Calculated properties

TiRuSi (#62) by WC (remark: doubtful: it includes the strain energy of another functional's geometry) -> ΔHf -0.83 eV atom⁻¹